First-principles data

LDA+U predicts that an Ag atom occupying a Cu lattice site (site 2 of 3) in Cu3ZnF8 (space group No. 8) (site fraction 1/9) has a maximum spin magnetic moment on a single atom of 0.826 μB.
PBEsol+SOC gives the (110) facet of TiVZn4 (space group No. 123) (3.8 Å thick film) a maximum spin magnetic moment on a single atom of 0.764 μB and a largest single-atom μ_orb (magnitude) of 0.010 μB.
HSE06 hybrid DFT gives a Si atom occupying an O lattice site (6-fold site) in KNbO3 (space group No. 38) (site fraction 1/18) (remark: doubtful: differences from other cells or methods may come from unequal k-meshes, smearings or other settings) a maximum spin magnetic moment on a single atom of 0.711 μB.
B3LYP gives LiGdS2 (space group No. 166) a maximum spin magnetic moment on a single atom of 6.852 μB.